Calculated properties

formula  symmetry  case  method  remark  formation energy [eV]
triclinic YAg9Bi2  P-1, triclinic  neutral vacant Bi site (Va_Bi), pure-element reservoirs, 36-atom supercell  r2SCAN  -  0.94
MgY2AlN  P4/mmm  neutral Y-on-Al antisite, 30-atom cell, from the pure elements  PBEsol  -  3.69
triclinic AgIn6Au5Sn3  P1, triclinic  neutral Au-on-In antisite defect (Au_In) (site 5 of 6), pure-element reservoirs, 30-atom supercell  PBEsol  -  0.64
rhombohedral Ga6Al2P5Sb3  R3m, rhombohedral  neutral vacant Al site (Va_Al) (site 2 of 2), pure-element reservoirs, 48-atom supercell  TM  doubtful: it includes the strain energy of another functional's geometry  1.28
ScZn2  P-62m  neutral Zn vacancy (next to 3 Sc and 6 Zn), 27-atom cell, Sc-rich  r2SCAN  -  0.65
Ga3Al4P6As  R3m  neutral Cu interstitial, 56-atom cell, from the pure elements  HSE06  doubtful: it includes the strain energy of another functional's geometry  2.06
orthorhombic ordered Ta0.5Nb0.5W7  Cmmm, orthorhombic  neutral vacant W site (Va_W) (site 3 of 6), pure-element reservoirs, 32-atom supercell  PET-OMAD-S (machine-learned potential)  -  3.38
monoclinic Pd3NiSi4  Pm, monoclinic  neutral vacant Pd site (Va_Pd) (site 3 of 3), pure-element reservoirs, 32-atom supercell  r2SCAN  -  2.04
weberite Na2NiFeF7  -  neutral Kr at an interstitial site (Kr_i), pure-element reservoirs, 44-atom supercell  PBEsol  not the ground state  2.10
monoclinic Pt3S2Se2Te2  C2/m, monoclinic  neutral Pt interstitial (Pt_i), pure-element reservoirs, 27-atom supercell  HSE06+D3(BJ)  doubtful: it includes the strain energy of another functional's geometry  1.10
portlandite CaH2O2  -  neutral vacant H site (Va_H), pure-element reservoirs, 45-atom supercell  r2SCAN  doubtful: it includes the strain energy of another functional's geometry  2.99
trigonal ScNi2P2  P-3m1, trigonal  neutral Ni-on-P antisite defect (Ni_P), pure-element reservoirs, 30-atom supercell  r2SCAN  -  3.12